Calculated properties

- Ti substituting for Si at the coincidence interface of Si-terminated CoSi2(111) with Ti(0001), area per solute 0.86 nm², surface cell ratio 7:12, relative rotation 10.9°, residual Ti strain -2.2% / -2.2%: PBEsol (remark: not checked against measurements; an idealized interface, with no sites tried inside the Ti; the partner has distorted; the interface was relaxed in a higher electronic state) solute binding energy at the most stable site relative to a substitutional site in bulk CoSi2, negative if bound -0.37 eV
- Ge (Fd-3m), Te_Ge at the perfect screw dislocation, Burgers vector 1/2⟨110⟩, line along ⟨110⟩, core structure: glide set, reconstructed with a double period, one defect per 16.1 Å of line: HSE06 on r2SCAN geometries (remark: not checked against measurements; an electronic state is unsure) stable q (core site, EF 48% of the way from VBM to CBM) 0.00 e, ground-state charge of the defect in bulk material away from the dislocation, Fermi level 48% of the gap above the valence band edge 2 e, (+1/0) transition level above the bulk valence band maximum for the defect at the dislocation core 0.22 eV, charge transition level ε(+2/+1) in the bulk, relative to the VBM 0.60 eV
- β-phase Si3N4 (0001) surface with areal densities of 6.0 NH2/nm² and 6.0 NH/nm², band of the bend of SiH bonded to two Cl and N (mixed with the symmetric Si-N stretch of NH bonded to two Si; skeletal bend at SiH bonded to two Cl and N; the lower in wavenumber of 2 such; one mode per cell) at the reacting site after the step N-H* + SiHCl3 → N-SiHCl2* + HCl, A_cell = 1.5 nm²: rev-vdW-DF2 (remark: not checked against measurements; the product may have lower forms) IR intensity per cell with the field normal to the surface 14 km/mol
- amorphous In-Ga oxide (In:Ga = 3:1), Ga atom (neighbours O at 1.84, 1.89, 1.96 and 2.04 Å; H at 1.69 Å; nearest metal In at 3.15 Å; 1.69 Å from the defect) at interstitial H (charge -1; as H on metal; nearest metals Ga at 1.7 Å, In at 2.0 Å, Ga at 2.6 Å, In at 3.6 Å and Ga at 3.7 Å): LAK ΔSCF on r2SCAN geometries (remark: not checked against measurements; a learned potential made the glass; usually not the lowest form at this charge; without the cell's charged background, about 0.2 eV higher per unit of positive charge) XPS chemical shift ΔEb of the Ga 2p level relative to its mean in the defect-free film -0.38 eV
- tetragonal SrTiO3, substitutional osmium on the titanium site, charge +1, spin 3/2, about C1 symmetry, nucleus: O with 1 Os at 1.93 Å, 1 Ti at 2.05 Å and 2 Sr at 2.66 to 2.76 Å, 1.93 Å from the atom with the most spin, mean of 2 alike: HSE06 (remark: some of the distortion may be the host's own) ¹⁷O HFC principal value Aii (lowest in magnitude) 5.85 MHz, oxygen-17 hyperfine interaction tensor eigenvalue with the middle absolute value -7.25 MHz, ¹⁷O HFC principal value Aii (greatest in magnitude) -7.59 MHz, core-polarisation term of the isotropic ¹⁷O HFCC 6.34 MHz
- gaseous Cr(C6H6)⁻, sextet, in loosely held pieces, anion of: (benzene)chromium: ωB97X-D3(BJ) energy of zero-point vibrations 2.760 eV
- Ce-doped polar orthorhombic HfO2 (Pca2₁) with Ce on 12.5% of cation sites, (001) film under +2% biaxial strain, one quasirandom Hf28Ce4O64 supercell, lowest of the unconstrained polarization-reversal paths found, 32 f.u. reversed: PBEsol (remark: not checked against measurements; the path passes a structure below both polar states) activation barrier for ferroelectric switching 14.7 meV per formula unit
- bare (110)-oriented tantalum surface, ordered monolayer of the alkyne C14H26 (R-C≡CH → RCC* + ½ H2, R = dodecyl), 2-molecule cell, 3.72 molecules/nm²: optB88-vdW on rev-vdW-DF2 geometries (remark: this kind of calculation missed its lab check; such changes were mostly too negative; noisy by about 0.05 eV) work function shift relative to the uncoated surface -0.97 eV
- an O vacancy near the interface of monoclinic HfO2(001) on amorphous SiO2, 5.9 Å into the monoclinic HfO2 from interface 2, total charge +1, reaction: H in the O vacancy → the vacancy + H on a nearby anion: HISS (remark: one path at one site in one model; not checked against measurements) barrier for the forward reaction 3.39 eV
- surface reaction CCHCHCHCC* → CCHCHCHC* + C* on TiSi(210) terminated by silicon (axes b < c < a): harmonic transition-state theory on optB88-vdW//rev-vdW-DF2 (remark: the same calculation in rev-vdW-DF2 missed its lab check on barriers; the surface itself rearranges) log10 of the reverse rate coefficient in s⁻¹ per surface site at 300 °C, for unit coverages of the reacting species 7.7
- cleavage of the Si-H bond of Si(GeH3)3-H (a cluster model of SiGe) by HF with H3O⁺ in aqueous solution, 1 M pre-complexed etchant, +3 explicit H2O, direct reaction, no adduct formed: B3LYP-D4/C-PCM (remark: this method missed its lab check) ΔG(lower → upper point) at T = 25 °C using the barrier-determining pair from ωB97M-V 123.5 kJ mol⁻¹
- bare Pd(111), ordered monolayer of the phosphonic acid C8H19O3P (R-PO(OH)2 → RPO3H* + ½ H2, R = octyl): BEEF-vdW on rev-vdW-DF2 geometries (remark: not checked against measurements; r2SCAN+rVV10's magnetism here may be an artefact; a small difference, which magnifies errors; at one density or more, without spin, though the layer may be magnetic) reaction energy per additional molecule as coverage goes from 3.81 to 4.36 nm⁻² (negative if favourable) -0.7 eV
- monoclinic ZrO2, hydrogen interstitial complexed with substitutional niobium on the zirconium site, charge -1, spin 1/2, about C1 symmetry, nucleus: Nb with 1 H at 1.77 Å and 7 O at 2.08 to 2.34 Å, part of the defect and with the most spin: PBEsol on HSE06 geometries (remark: transition-metal guests' couplings missed their lab check; much of the isotropic part may be the PAW potential's error; the PAW potential put a test molecule's isotropic part far off; the orbital term is left out, and may be large) ⁹³Nb Fermi contact hyperfine coupling a_iso -172 MHz
- rutile SnO2 (P42/mnm), substitutional calcium on the tin site, charge 0, spin 1, about C2v symmetry, nucleus: Sn with 6 O at 2.04 to 2.07 Å, 4.73 Å from the atom with the most spin, mean of 4 alike: r2SCAN on HSE06 geometries ∫(ρ↑ − ρ↓) dV over the atom's Voronoi cell 0.000 electrons
- hexagonal La2O3, substitutional yttrium on the lanthanum site complexed with substitutional aluminum on the lanthanum site, charge -1, spin 1/2, about Cs symmetry, nucleus: O with 1 Y at 2.20 Å and 3 La at 2.34 to 2.43 Å, 2.2 Å from the atom with the most spin, mean of 2 alike: DD-PBE0 on HSE06 geometries Fermi contact hyperfine coupling a_iso of ¹⁷O -3.37 MHz, anisotropic ¹⁷O hyperfine coupling constant b (A∥ = a + 2b) -4.32 MHz, nuclear quadrupole coupling constant of ¹⁷O 0.79 MHz, ∫(ρ↑ − ρ↓) dV over the atom's Voronoi cell 0.072 electrons
- ligand-exchange pathway from AlHCl2 + SiH4 to AlH2Cl + SiH3Cl in the gas phase: ωB97M-V//ωB97X-D3(BJ) (remark: not checked against measurements) H(products) − H(reactants) at 298 K 70.0 kJ mol⁻¹, ΔG_rxn (100 °C, 1 bar) 65.9 kJ mol⁻¹, ΔG_rxn (200 °C, 1 bar) 64.8 kJ mol⁻¹, ΔG_rxn (300 °C, 1 bar) 63.6 kJ mol⁻¹, ΔG_rxn (400 °C, 1 bar) 62.5 kJ mol⁻¹
- O monovacancy near the interface of HfO2-capped, Ga-terminated GaAs(001), 2.3 Å into the amorphous HfO2 from interface 2, the lower cation-terminated (001) face of GaAs against HfO2, at a site bonded to 3 Hf: HISS (remark: one site in one model; one charge is only metastable; the defect moves or rebonds away from this site; a charge may be bound only by the small cell; the same calculation in HSE06 missed its lab check) ε(+1/0) − E_VBM, GaAs 2.45 eV
- the reaction Ni(CH2CHCH2)(Cp)* → Ni(cyclo[CCHCHCHCH])(CH2CHCH2)* + H* on Ni/Si-terminated NiSi(111) precovered with 2.6 H per nm², 1.16 nm² cell: RPBE//rev-vdW-DF2 (remark: the layer rearranges into a higher form than its reference, and a lower one may exist) transition-state destabilisation relative to the clean surface, both energies referenced to the gas (positive = less stable) 0.27 eV
- F-43m CdTe host with phosphorus incorporated at 3.12% of the tellurium lattice positions (4.5×10²⁰ cm⁻³), periodically repeated neutral impurity, at the pure host's r2SCAN+rVV10 lattice constants, SOC not included: r2SCAN (remark: the same calculation in HSE06 missed its lab check) increase in the optical gap ΔEg,opt 0.211 eV, hole conductivity effective mass 0.628 m_0, unscreened plasma frequency 0.996 eV
- aqueous Si-N scission with HF as the etching species (SiF3-NHCH3 cluster for SiCN), 3 added explicit waters, c(etchant) = 1 mol/L, along the associative path: LC-ωPBE-D3(BJ)/SMD//B3LYP-D4 (remark: this method missed its lab check) ΔG‡(TS4) vs. separated reactants, Si-N breaks, 3 H transfers, 25 °C -3.2 kJ mol⁻¹, ΔG of the product complex vs. separated reactants (25 °C) -105.6 kJ mol⁻¹
- sinoite (Si2N2O), substitutional vanadium on the silicon site, charge 0, spin 1/2, about C1 symmetry, nucleus: Si with 1 O at 1.62 Å and 3 N at 1.71 to 1.73 Å, 2.97 Å from the atom with the most spin: r2SCAN on HSE06 geometries ∫(ρ↑ − ρ↓) dV over the atom's Voronoi cell 0.004 electrons
- Ru(0001) with no preadsorbed species, band of the C-C stretch of CH bonded to two C and Ru (mixed with the skeletal bend at Ru bonded to two C and 9 Ru; the 2nd highest in wavenumber of 3 such; one mode per cell) at the reacting site before the step C5H5* → C5H4* + H* (earlier: Cp is adsorbed alone), A_cell = 1.0 nm²: rev-vdW-DF2 (remark: not checked against measurements) IR intensity per cell with the field normal to the surface 1.4 km/mol
- InN (P63mc) with O on 2.78% of the N sites (8.9×10²⁰ cm⁻³), periodic array of neutral dopants, at the undoped r2SCAN lattice, no spin-orbit coupling: LAK on r2SCAN geometries (remark: the same calculation in HSE06 missed its lab check) calculated Eg(charged) − Eg(neutral) for the undoped host with as many extra electrons in jellium -0.018 eV, upward shift of the absorption onset energy (pristine host, same electron density, uniform neutralising background) 1.662 eV, optical effective mass m*_opt of the dopant-free host with as many extra electrons and a uniform neutralizing background 0.413 m_0, unscreened plasma energy ħω_p of the undoped host at the same electron density in jellium 1.72 eV
- ScAl (Pm-3m), free-standing (110) slab, 1.91 nm thick,, conduction along [1-10] at 300 K, 8 atomic planes thick: r2SCAN (remark: not checked against measurements) ballistic electrical conductance per unit width with a rigid -0.2 eV shift of the Fermi level 8.80 G₀/nm, ballistic electrical conductance per unit width with a rigid -0.1 eV shift of the Fermi level 9.29 G₀/nm, ballistic electrical conductance per unit width with a rigid +0.1 eV shift of the Fermi level 9.33 G₀/nm, ballistic electrical conductance per unit width with a rigid +0.2 eV shift of the Fermi level 10.1 G₀/nm
- fluorite CaF2, hydrogen interstitial, total magnetization (μB): 1 for q = 0, 0 for q = -1: DD-r2SCAN (remark: one charge is never the lowest (negative U); such values missed their lab check) structural relaxation energy of the q = 0 state from the atomic positions of the q = -1 state 2.23 eV, Huang-Rhys parameter for charge state 0, from the relaxed geometry of charge state -1 49, effective mode energy in charge state 0, one-dimensional 0/-1 configuration coordinate 42 meV, structural relaxation energy of the q = -1 state from the atomic positions of the q = 0 state 2.23 eV, Huang-Rhys parameter for charge state -1, from the relaxed geometry of charge state 0 48, effective mode energy in charge state -1, one-dimensional 0/-1 configuration coordinate 43 meV
- hydroxylated monoclinic HfO2(-111) surface (2.3 terminal OH/nm², 2.3 bridging OH/nm²), Cl atom (in AlClHO; bonded to Al) of the adsorbed product of the step O-AlMeCl* + H2O → O-AlCl(OH)* + CH4 (earlier: AlMe2Cl monomer binds at O-H and loses Me as CH4), at a coverage of 0.76/nm²: r2SCAN on r2SCAN+rVV10 geometries (remark: the product may have lower forms) ground-state Bader charge of Cl -0.82 e, QTAIM charge of Cl in the presence of the core hole, including the hole's charge 0.04 e, Bader electrons gained by the adsorbate upon core-hole creation (overestimates the charge transfer) 0.13
- zincblende Ge0.5Si0.5, substitutional rhodium on the silicon site, ordered model, q = 0, 1 unpaired electron(s), 1×10²⁰ cm⁻³ defects, T = 300 K, RTA: r2SCAN + T-matrix and Boltzmann transport (remark: this method missed its lab check; leaves out scattering by the defect's spin or reorientation; rough, as its electronic state depends on the k-points; the real, disordered material conducts heat much less well) phonon frequency f_50 at 50% of the accumulated κph 2.9 THz, mean free path below which phonons carry 50% of the heat 76 nm
- the reaction AlI3* → AlI2* + I* on Al-terminated γ-TiAl(110) precovered with 17.5 F per nm², 1.37 nm² cell: harmonic transition-state theory on r2SCAN+rVV10//rev-vdW-DF2 (remark: the same calculation in rev-vdW-DF2 missed its lab check on clean surfaces' barriers; the layer has a lower arrangement that the search missed; the surface itself rearranges; the layer rearranges into a lower form than its reference; the search may have missed a lower arrangement of the layer; may include a further rebuilding of the surface; the path may rise further; any barrier to entering the layer is left out; only an estimate, as no saddle converged; the slab's lower magnetic state isn't used; may be too fast, as any rise to the separated fragments isn't counted) common logarithm of the reaction probability per surface collision from the gas phase at 300 °C, layer blocking not included 0.0
- gas-phase abstraction Rh(MeCp)(chd) + F → Rh(cyclo[C(CH2)CHCHCHCH])(chd) + HF, chd: 1,3-cyclohexadiene: PBE0-D3(BJ)//ωB97X-D3(BJ) (remark: the same calculation in ωB97M-V missed its lab check on activation energies) enthalpy of activation at 298 K (doublet pathway, from separated reactants) -158.8 kJ mol⁻¹
- fluorinated rutile GeO2(110), with 5.6 terminal F and 5.6 bridging F per nm², etch step *GeF2 + *O + HF(g) + H2O(g) → *GeF2-F + *O-H + H2O(g) (HF splitting its H-F bond over GeF2 and O, with H2O as the proton's relay), at a site with one Ge that starts bonded to O at 1.84, O at 1.84, O at 1.86, O at 1.86, F at 1.92 and F at 1.92 Å, 1.07 nm² cell: rev-vdW-DF2//r2SCAN+rVV10 (remark: not checked against measurements; other bonds change too; sensitive to the slab's thickness) E(separated products) − E(separated reactants) 1.54 eV
- H2O adsorbed on Si-terminated MnP-type RhSi(011) (axes b < a < c) precovered with 12.6 Si per nm², lateral cell area: 1.58 nm²: rev-vdW-DF2 (remark: the surface itself rearranges; the layer rearranges into a higher form than its reference, and a lower one may exist; the search may have missed a lower arrangement of the layer) net adsorbate charge (Bader partitioning of the electron density) -0.15 e, work function change upon adsorption, ΔΦ -0.11 eV, highest harmonic wavenumber of the adsorbate 3231 cm⁻¹
- amorphous gallium zinc oxide with an atomic Ga:Zn ratio of 1:5, O atom (bonded to 4 Zn at 1.95 to 2.14 Å), non-defective cell, melt-quench realization 5: r2SCAN with semicore states (remark: such values missed their lab check; a learned potential made the glass) ¹⁷O NMR quadrupolar coupling parameter C_Q 1.58 MHz